Simulation summary

Calculations on CaSrTi2O6 (space group Pmm2) with PBE yield a lattice constant a of 3.882 Å, a lattice constant b of 7.761 Å, a lattice constant c of 4.072 Å, a density of 4.324 g/cm³, a mean distance to the nearest neighbour of 2.015 Å and a shortest distance from Ca to its first shell of neighbours of 2.427 Å.
With SevenNet-0+D3(BJ) (machine-learned potential), we obtain for titanium orthosilicate (space group F222) a formation energy of -2.91 eV per atom.
Calculations on monoclinic Nb6C5 with RPBE (remark: doubtful: it includes the strain energy of another functional's geometry) yield a formation energy of -0.68 eV per atom.
Measurements on K2PtCl6 (Fm-3m) find a refractive index of 1.825 (at 589 nm). Calculations on antifluorite potassium hexachloroplatinate (space group Fm-3m) with PBEsol yield a mean electronic relative permittivity of 3.442, a long-wavelength refractive index (mean over directions) of 1.855 and a birefringence (extraordinary less ordinary index) of 0.000.
Calculations on K2TaNbS6 (space group P4/mmm) with PBEsol yield a density of states within about 0.2 eV of the Fermi level of 0.349 states/eV per atom.
With PBE, we obtain for TiVO4 (space group P21/m) (under biaxial strain of -3% in the (100) plane) (remark: doubtful: the gap is so narrow that the bands may be inverted) a mean electron effective mass of 1.26 electron masses.
With MACE-MPA-0 (machine-learned potential), we obtain for MgZnSc4Se8 (space group F-43m) (under biaxial strain of -2% in the (001) plane) an energy relative to the unstrained cell of 4.210 meV/atom and a mean in-plane stress, positive in tension of -1.361 GPa.
With AM05, we obtain for AuAg3 (space group P-6m2) a density of states within about 0.2 eV of the Fermi level of 0.279 states/eV per atom and a mean Fermi velocity of 12.84 10⁵ m/s.
With r²SCAN+D4, we obtain for MgZn6O7 (space group Imm2) (+3% biaxial strain in the (001) plane) a mean electron effective mass of 0.21 electron masses.
Calculations on ZrHfN2 (space group P4/mmm) with LDA yield a volume of 11.4 Å³ per atom.
With MACE-MPA-0+D3(BJ) (machine-learned potential), we obtain for TiCSi2O8 (space group P3) a volume of 15.0 Å³ per atom.
Calculations on Cu3CSe (space group Pmmm) with SevenNet-l3i5 (machine-learned potential) yield a lowest optical phonon at the zone centre (negative if imaginary) of -82.22 cm⁻¹.